Computed values

crystal  space group  theory  calculated density [g cm⁻³]  cohesive energy per atom [eV/atom]
TeOBr2  P21/m, monoclinic  r2SCAN+rVV10  4.91  2.73